First-principles data

formula  space group  case  method  remark  equilibrium activation energy for diffusion by the interstitial mechanism, relative to its most stable site (Ni-rich limit) [eV]  equilibrium activation energy for diffusion by the interstitial mechanism, relative to its most stable site (Si-rich limit) [eV]
NiSi  Pnma  solute Ru atoms, rich limits set by the pure elements or spontaneous vacancies, ignoring other compounds  RPBE on r2SCAN geometries  not checked against measurements  3.39  4.31